CCSD(T)//ωB97X-D3(BJ) predicts that bond scission in a free Ga(NCO) molecule yielding Ga and NCO (remark: not checked against measurements) has a bond dissociation energy (BDE) at 0 K of 4.65 eV. r²SCAN-D4//ωB97X-D3(BJ) predicts that the gas-phase dissociation SiCl2BrI → SiCl2Br + I (remark: not checked against measurements) has a bond dissociation energy (BDE) at 0 K of 2.91 eV. r²SCAN-D4//ωB97X-D3(BJ) predicts that the gas-phase dissociation B(vinyl)Cl2 → BCl2 + C2H3 (remark: not checked against measurements) has a bond dissociation energy (BDE) at 0 K of 4.62 eV. ωB97M-V//ωB97X-D3(BJ) predicts that the gas-phase dissociation Mo(CO)5(PF3) → Mo(CO)4(PF3) + CO (remark: not checked against measurements) has a bond dissociation energy (BDE) at 0 K of 1.61 eV. PBE0-D3(BJ)//ωB97X-D3(BJ) gives the gas-phase dissociation Zr(CH2Ph)Cl3 → Zr(CH2Ph)Cl2 + Cl (remark: not checked against measurements) a bond dissociation energy (BDE) at 0 K of 4.69 eV. r²SCAN-D4//ωB97X-D3(BJ) gives the unimolecular decomposition of RhFCl(g) to RhF(g) and Cl(g) (remark: not checked against measurements; an electronic state is unsure) a bond dissociation energy (BDE) at 0 K of 3.76 eV. CCSD(T)//ωB97X-D3(BJ) predicts that the gas-phase dissociation TiHF2 → TiHF + F (remark: not checked against measurements) has a bond dissociation energy (BDE) at 0 K of 6.55 eV. r²SCAN-D4//ωB97X-D3(BJ) predicts that the gas-phase dissociation TiCl(OEt) → TiCl + OEt (remark: not checked against measurements; a structure keeps a stray imaginary mode) has a bond dissociation energy (BDE) at 0 K of 4.66 eV.